Within HSE06, PuAl3 (R-3m) (remark: not the ground state) is found to have a mean density of states in a window of roughly ±0.4 eV centred on EF of 0.309 states/eV per atom, a spin polarization near EF of -3.98 % and a maximum spin magnetic moment on a single atom of 4.760 μB.
Sr2AgHgBi2 (P3m1) (+1.5% biaxial strain in the (0001) plane) was studied in HSE06, where its mean density of states in a window of roughly ±0.4 eV centred on EF equals 0.199 states/eV per atom.
GaB₅P₆ (P3m1, #156) (+1.5% (101̄0) biaxial strain) was studied in HSE06, where its mean density of states in a window of roughly ±0.4 eV centred on EF equals 0.037 states/eV per atom.
Within BEEF-vdW, Ni₂CoPtSi₈ (R3̄m, #166) (pressure: 6 GPa) is found to have a mean density of states in a window of roughly ±0.4 eV centred on EF of 0.231 states/eV per atom.
Nb2Pt2S6TeSe (Cm) was studied in mTASK, where its mean density of states in a window of roughly ±0.4 eV centred on EF equals 0.321 states/eV per atom.
Within BEEF-vdW, Pd₂MoTi₃ (P3̄m1, #164) is found to have a mean density of states in a window of roughly ±0.4 eV centred on EF of 1.022 states/eV per atom.
AlPtO₄ (Pmmm, #47) was studied in OFR2, where its mean density of states in a window of roughly ±0.4 eV centred on EF equals 0.513 states/eV per atom.
InAg₂SbSe₄ (Cccm, #66) was studied in HSE06, where its mean density of states in a window of roughly ±0.4 eV centred on EF equals 0.146 states/eV per atom.